{"formula": "thermal atomic layer deposition of Ru on Ru(10-11) using RuCp2 and H2O", "case": "doses: 10 Pa for 2 s then 100 Pa for 10 s, with 5 s purges", "xc": "a mean-field microkinetic model on rev-vdW-DF2 (worse than guessing on published processes)", "remark": "this model missed its lab check; the model has no sink for the precursor's carbon, so any that stays limits growth; rests on which adsorbates are assumed to crowd each other; the precursor may go on decomposing, so the real window may end far lower; the film may be impure", "lowest temperature of the ALD window (scanned from 50 to 400 °C) [°C]": 300}
{"formula": "thermal ALD Rh on Rh(100), pulse sequence [RhCl(CO)2]2 → O2", "case": "doses: 10 Pa for 2 s then 100 Pa for 10 s, with 5 s purges", "xc": "a mean-field microkinetic model on RPBE//rev-vdW-DF2 (worse than guessing on published processes)", "remark": "this model missed its lab check; the model has no sink for the precursor's carbon, so any that stays limits growth; saturation is unsure, as dense layers rebuild the surface", "lowest temperature of the ALD window (scanned from 50 to 400 °C) [°C]": 150}